Within rev-vdW-DF2, monoclinic manganese platinum sulfide MnPtS4 in P2/m is found to have a largest spin moment on one atom of 2.774 μB.